Computed values

Compound; Space group; Case; Functional; Remark; Result
tetragonal tantalum (Ta); P4₂/mnm; migration of the sulfur interstitial; PBEsol on rescaled r2SCAN geometries; not checked against measurements; "activation energy for migration along [001] neglecting zero-point energy 1.03 eV; diffusion barrier along [001] with r2SCAN zero-point correction 1.02 eV"
orthorhombic zirconium disilicide (ZrSi₂); Cmcm; migration of the carbon interstitial; r2SCAN meta-GGA; "not checked against measurements; one hop wasn't confirmed by a DFT saddle, so a barrier may be higher"; "activation energy for migration along [001] neglecting zero-point energy 1.19 eV; Em along [001] (with ZPE) 1.15 eV"
hexagonal pentatitanium trisilicide (Ti₅Si₃); P6₃/mcm; migration of the carbon interstitial; PBEsol on rescaled r2SCAN geometries; "not checked against measurements; a lower path may have been missed"; "activation energy for migration along [001] neglecting zero-point energy 3.60 eV; diffusion barrier along [001] with r2SCAN zero-point correction 3.58 eV"
tetragonal Ta₄N₅; I4/m; migration of the oxygen interstitial; r2SCAN+rVV10 on rescaled r2SCAN geometries; not checked against measurements; "activation energy for migration along [001] neglecting zero-point energy 2.11 eV; diffusion barrier along [001] with r2SCAN zero-point correction 2.09 eV"